Calculated properties

## α-aluminum oxide (R-3c), O monovacancy next to Al-site Ca, net charge -1 e
r²SCAN results
remark: such values missed their lab check
initial-state O 1s BE shift vs. pristine bulk (one atom at 3.1 Å from the defect center, lower-valued of 2 distinct environments there): -1.05 eV
initial-state O 1s core-level binding energy shift relative to the pristine crystal for an atom 3.1 Å from the defect center (higher value of 2 inequivalent site types at that distance): -0.24 eV
initial-state O 1s BE shift vs. pristine bulk (one atom at 3.3 Å from the defect center, lower-valued of 2 distinct environments there): -0.39 eV
initial-state O 1s core-level binding energy shift relative to the pristine crystal for an atom 3.3 Å from the defect center (higher value of 2 inequivalent site types at that distance): -0.31 eV
initial-state O 1s core-level binding energy shift relative to the pristine crystal for an atom 4.9 Å from the defect center: -0.63 eV

## Hf2Si2O5N2 (amorphous), one H2O molecule, deepest energy well in a single cell, centered 2.15 Å from the closest atom of the undisturbed matrix, with a closest contact of 1.29 Å between H and O
r2SCAN on r2SCAN+rVV10 geometries results
remark: not checked against measurements; a learned potential made the glass; for the intact gas, which may also react with the glass
incorporation energy E_inc (free-gas reference, negative means bound): -0.62 eV

## 8-formula-unit BaTiO3 perovskite supercell with 1 La substituted for Ba and 1 Sc for Ti, one quasirandom cell at its zero-stress lattice parameters, R3m space group, pseudocubic axes ordered a ≤ b ≤ c
PBEsol on r2SCAN+rVV10 geometries results
remark: this method missed its lab check
electronic contribution to the permittivity along a: 5.84
ε∞ (E ∥ b): 5.84
electronic (ion-clamped) permittivity along c: 5.84

## reaction SiF* → F* + Si* on Si-terminated NbSi2(10-12) precovered with 13.7 Si per nm², surface cell area 1.53 nm²
harmonic transition-state theory on r2SCAN+rVV10//rev-vdW-DF2 results
remark: the same calculation in rev-vdW-DF2 missed its lab check on clean surfaces' barriers; the surface itself rearranges; the layer has a lower arrangement that the search missed
log10 k_fwd (s⁻¹) at 200 °C: 6.1
log10 k_fwd (s⁻¹) at 300 °C: 7.3
log10 k_fwd (s⁻¹) at 400 °C: 8.1
log10 of the reverse rate coefficient in s⁻¹ per surface site at 300 °C, for unit coverages of the reacting species: 4.0

## amorphous multicomponent oxide with In, Ga and Zn cations in a mole ratio of 2:1:3, Zn atom (bonded to 4 O; 3.65 Å from the defect) at interstitial H (charge -1; as H on metal; nearest metals Zn at 1.7 Å, Zn at 1.8 Å, Zn at 1.9 Å, Ga at 3.5 Å and In at 3.5 Å)
LAK on r2SCAN geometries results
remark: such values missed their lab check; a learned potential made the glass; usually not the lowest form at this charge; includes a lasting rearrangement of the glass; the sign means little, as η is near 1
C_Q(⁶⁷Zn): -16.4 MHz

## 4H-silicon carbide (P63mc), Si-site Mg next to C-site B, C_h plus Si_h, net spin 0 μB at charge +3, 1 μB at charge +2, metastable at charge +2
DD-r2SCAN results
remark: it has rearranged away from the named sites; the same atoms are lower as another defect; one charge is never the lowest (negative U)
mass-weighted atomic displacement between the relaxed +3 and +2 charge states: 7.51 amu^½ Å
max. atomic displacement, +3/+2: 1.27 Å

## the transition state of the gas-phase ligand exchange Hf(N(CH3)2)3Cp + BH3 → HfH(N(CH3)2)2Cp + BH2N(CH3)2, singlet path, step 2 of 2
ωB97X-D3(BJ) results
absolute value of the imaginary frequency: 45 cm^-1
Hf–B bond length (additional bond between the reactants): 2.55 Å
Mayer bond order of the additional Hf–B bond between the two reactants: 0.31
Hf–H bond length (additional bond between the reactants): 2.09 Å
Mayer bond order of the additional Hf–H bond between the two reactants: 0.27
Σq_Hirshfeld (atoms of reactant 1): 0.23 e

## gas-phase ion-pair formation e⁻ + IrH(chd) → IrH⁻ + chd⁺ + e⁻, chd: 1,3-cyclohexadiene
CCSD(T)//ωB97X-D3(BJ) results
remark: not checked against measurements; some of this molecule's thresholds have a large triples correction
thermodynamic threshold (T = 0 K): 9.97 eV

## the reaction TaBr* → Ta* + Br* on Al-terminated Al3Ta(110) precovered with 17.9 Ta per nm², 1.4 nm² cell
r2SCAN+rVV10//rev-vdW-DF2 results
remark: the same calculation in rev-vdW-DF2 missed its lab check on clean surfaces' barriers
forward activation barrier from the adsorbed reactant: 0.11 eV
activation energy of the reverse reaction from the separately adsorbed products: 0.33 eV
transition-state destabilization relative to the clean surface, both energies referenced to the gas (positive = less stable): -3.61 eV

## SiO2 on strain-relaxed Si0.25Ge0.75(001), O atom (bonded to 2 Si at 1.62 Å with an angle of 124°; 3.3 Å from the defect's centre; 2.2 Å into the amorphous SiO2 from the interface) at a Ge dangling bond (backed by two Si and one Ge) with added F (charge 0; 0.6 Å into the Si0.25Ge0.75 from the interface) in a stack
PBEsol ΔSCF on HSE06 geometries results
remark: atoms' shifts narrowly missed their lab check; one small model of the interface; the alloy is an ordered stand-in
O 1s core-level shift relative to the same atom in the defect-free structure: -0.20 eV
contribution of initial-state effects to the oxygen 1s XPS shift compared with the same atom without the defect: -0.31 eV
O 1s chemical shift due to final-state effects, relative to the same atom in the defect-free system: 0.11 eV

## cubic BAs (F-43m), Mn on B's site, in its lowest form at each charge
HSE results
remark: not checked against measurements
shift of the defect formation energy on -1.5% hydrostatic volume change, q = -1, Fermi level pinned at the valence band maximum: 248 meV
shift of the defect formation energy on +1.5% hydrostatic volume change, q = -1, Fermi level pinned at the valence band maximum: -244 meV
formation energy shift for q = -1 at EF = EV under -2% in-plane biaxial strain on (001), energetically preferred orientation: 374 meV
formation energy shift for q = -1 at EF = EV under +2% in-plane biaxial strain on (001), energetically preferred orientation: -704 meV
E_form(ε = -1%) − E_form(ε = 0), uniaxial σ ∥ [110], q = -1, EF = EV, lowest-energy orientation: 48 meV
E_form(ε = +1%) − E_form(ε = 0), uniaxial σ ∥ [110], q = -1, EF = EV, lowest-energy orientation: -174 meV

## h-boron nitride (P63/mmc), B-site Si next to N-site O, using measured cell parameters, net charge -2
r²SCAN results
net Bader charge of one nitrogen atom located 3.6 Å from the centre of the defect: -2.20 e
net Bader charge of one nitrogen atom located 3.7 Å from the centre of the defect: -2.21 e
net Bader charge of one nitrogen atom located 3.8 Å from the centre of the defect: -2.20 e
average net Bader charge of 2 nitrogen atoms at a distance of 3.9 Å from the defect centre: -2.21 e

## protolytic cleavage of a ligand from Ta(CH3)3Cl2 by CH3C(O)OH yielding Ta(CH3C(O)O)(CH3)2Cl2 and CH4 in the gas phase
ωB97M-V//ωB97X-D3(BJ) results
remark: this method missed its lab check on activation energies
ΔH‡ (298 K, singlet path, vs. separated reactants): -3.6 kJ mol⁻¹

## hydroxylated monoclinic HfO2(-111), with 2.3 terminal OH and 2.3 bridging OH per nm², band of the symmetric C-H stretch of CH2 bonded to C and Si (one mode per cell) at the reacting site after the step O-H* + Si(nPr)Cl3 → O-Si(nPr)Cl2* + HCl, 1.3 nm² cell
rev-vdW-DF2 results
remark: the product may have lower forms
mean length of the bonds involved in the stretch: 1.106 Å

## Hf-doped Zn2SnO4 (P4122) with 3.12% of the Zn sites substituted (7.7×10²⁰ cm⁻³), uncharged dopants in a regular array, each next to 6 oxygen atoms, r2SCAN lattice as before doping, SOC ignored
r²SCAN results
remark: not checked against measurements
carrier group velocity at the Fermi surface divided by that of the pristine host band, corrected for the array's zone folding: 0.99
Bloch spectral weight of the unfolded band at the Fermi level EF: 99 %
proportion of the band's wavefunction weight on Hf sites at E = EF: 0.5 %
Fermi-surface band character from the original atom on the dopant site, before substitution: 0.5 %

## w-aluminum nitride, N self-interstitial next to Al-site Ga, most stable configuration of each charge state
r²SCAN results
remark: not checked against measurements
lowest principal elastic dipole moment at charge +1 and EF = Ev (positive sign: defect expands the lattice): 11.5 eV
median eigenvalue of Pij for q = +1 and EF = Ev (positive = lattice expansion): 15.5 eV
largest principal value of the elastic dipole tensor in charge state +1 with the Fermi level at the VBM (positive for lattice expansion): 25.4 eV

## SrO-terminated tetragonal SrTiO3 (001), originally clean, after adsorbing 2.5 HBr per square nanometre, removal of one surface atom as SrBr2(g), 1.21 nm² surface cell
HSE06//r2SCAN+rVV10 results
remark: not checked against measurements; an upper bound
minimum removal energy over the sites sampled, any ligands coming from the surface: 3.58 eV

## I-substituted CdTe (F-43m, 6.25% I occupancy on the Te site, 9.0×10²⁰ cm⁻³), ordered doping with neutral centers, lattice parameters constrained to undoped r2SCAN+rVV10 values, excluding spin-orbit coupling
TASK on r2SCAN geometries results
remark: the same calculation in HSE06 missed its lab check; the sampled k-points may miss some valleys
blue shift of the absorption edge of the undoped host at the same electron concentration in jellium: 1.104 eV
electron effective mass from the plasma frequency (undoped host in jellium, same n): 0.416 mₑ
bare free-carrier plasmon energy of the impurity-free host with the same number of added electrons in jellium: 1.73 eV

## O vacancy with added 2 F near the interface of SiO2 on 4H-SiC(11-20), 0.6 Å deep in a-SiO2, measured from interface 1
TASK results
remark: one site in one model; shallow levels aren't counted
stable charge state across the 4H-SiC band gap: 0.00 e

## Si(100)-(2×1), with one F on each dimer atom, etch step (*Si)2(*SiF)SiF + Cl2(g) → (*Si)2SiClF + *SiClF (Cl2 breaking the Si-Si dimer bond), 1.18 nm² cell
HSE06-D3(BJ)//r2SCAN+rVV10 with a ωB97M-V cluster correction results
remark: r2SCAN+rVV10 missed its lab check on barriers; a lower path may exist; for an etchant aimed at that atom, though a free one may go elsewhere; the molecule's second half may instead land elsewhere or escape
ΔE‡_rev: 4.36 eV

## non-crystalline In-Zn oxide of metal composition In:Zn = 5:1, O atom (bonded to 4 In; 3.14 Å from the defect) at an O vacancy (charge 0; the missing O was bonded to 2 In and 1 Zn; nearest metals Zn at 1.7 Å, In at 2.1 Å, In at 2.5 Å, Zn at 2.7 Å and In at 3.0 Å)
LAK on r2SCAN geometries results
remark: such values missed their lab check; a learned potential made the glass; it may ionize in a larger cell
electric quadrupole coupling constant C_Q of the O-17 nucleus: 3.33 MHz

## Janus monolayer Si2SeTe of SnS type with Si–Se in the top sublayer and Si–Te in the bottom sublayer, paraelectric phase, fully relaxed
r2SCAN+rVV10 results
remark: not checked against measurements; the gap closes away from the polar form, so it's sensitive to the k-mesh
total-energy difference E − E(polar): 167.54 meV per 4-atom cell

## *CF3C(O)CC(CF3)O → *CF2C(O)CC(CF3)O + *F over Rh(100)
r2SCAN+rVV10//rev-vdW-DF2 results
remark: the same calculation in rev-vdW-DF2 missed its lab check
forward activation barrier from the adsorbed reactant: 1.01 eV

## gaseous LaF, name: lanthanum monofluoride
binary-encounter-Bethe (BEB) theory on G0W0 levels//ωB97X-D3(BJ) results
remark: not checked against measurements; spin-contaminated
total electron impact ionisation cross-section at 50 eV: 8.76 Å²
total electron impact ionisation cross-section at 70 eV: 8.55 Å²
total electron impact ionisation cross-section at 100 eV: 7.90 Å²
total electron impact ionisation cross-section at 200 eV: 6.00 Å²
total electron impact ionisation cross-section at 500 eV: 3.47 Å²
total electron impact ionisation cross-section at 1000 eV: 2.10 Å²

## amorphous multicomponent oxide with In, Ga and Zn cations in a mole ratio of 3:1:1, O atom (bonded to 3 In; 3.09 Å from the defect) at an O vacancy (charge +2; the missing O was bonded to 1 In and 2 Ga; nearest metals Ga at 2.1 Å, Ga at 2.2 Å, In at 2.8 Å, In at 3.4 Å and In at 3.5 Å)
r²SCAN results
remark: not checked against measurements; a learned potential made the glass; without the cell's charged background, about 0.2 eV higher per unit of positive charge; with the core hole its sign may differ
initial-state O 1s core-level shift (CLS) from the mean O binding energy in the defect-free film: -0.51 eV
initial-state chemical shift of the O 1s XPS binding energy from the same atom's defect-free value: 0.16 eV

## Bi adatom on a free-standing 1T-ZrS2 monolayer with a nearest-neighbour S divacancy across the layer, one vacancy in the top and one in the bottom face
RPBE on r2SCAN+rVV10 geometries results
remark: the same calculation in r2SCAN+rVV10 missed its lab check; may not be converged; the empty opening is metastable
saddle-point energy for permeation through the sheet, relative to an adatom on the pristine sheet: -0.34 eV

## one S atom on free-standing graphene with a single C vacancy whose 3 rim atoms are replaced by N
r2SCAN+rVV10 results
remark: r2SCAN+rVV10 missed the one such barrier measured; bonds of the sheet break open; the atom probably desorbs more easily than it passes
energy barrier from its landing spot through the sheet to the opposite side: 3.05 eV

## wurtzite gallium nitride (P63mc), Ga-site Mg next to Ga-site Mg, charge -1, spin 1/2, about Cs symmetry, nucleus: Ga with 4 N at 1.91 to 1.96 Å, 3.7 Å from the atom with the most spin, mean of 2 alike
HSE results
remark: the isotropic part lacks core polarization
smallest-magnitude principal value of the ⁶⁹Ga hyperfine tensor: -6.41 MHz
intermediate-magnitude principal value of the ⁶⁹Ga hyperfine tensor: -7.30 MHz
largest-magnitude principal value of the ⁶⁹Ga hyperfine tensor: -7.43 MHz

## In on Pd's site in amorphous Pd80Si20, mean over sites
RPBE on r2SCAN geometries results
remark: the same calculation in r2SCAN missed its lab check; a learned potential made the glass; some hops end in hardly any well; only 2 sites gave a value; sites were chosen for an easy hop of the host's atom
activation energy offset from palladium self-diffusion by vacancy hopping (migration energy difference minus vacancy binding energy): -0.39 eV

## adsorbed TDMAHf on an adsorbate-free InAs(110) surface, intact molecule, surface coverage 0.64 nm^-2
rev-vdW-DF2//r2SCAN+rVV10 results
remark: the same calculation in r2SCAN+rVV10 missed its lab check
adsorption energy E_ads (negative = exothermic): -1.38 eV

## reaction Ir(EtCp)(cod)* → Ir(EtCp)* + cod* on Ir(111) precovered with 0.6 (EtCp) per nm², 1.61 nm² cell, cod: 1,5-cyclooctadiene
rev-vdW-DF2 results
remark: this method missed its lab check on clean surfaces' barriers; a lower path, on which other bonds change too, may exist; DFT didn't follow the whole path
forward activation barrier from the adsorbed reactant: 1.93 eV
energy of the activated complex relative to the reactant in the gas phase: 0.68 eV

## monoclinic zirconium dioxide, Zr-site Ge next to O-site C, charge +4, at a 3-fold site of O, C1 symmetry, local vibrational mode: the 2nd highest of 3, mainly a stretch of O-C
PBEsol at r2SCAN's lattice results
remark: its lab check passed, but had no case like this
harmonic wavenumber: 1395 cm^-1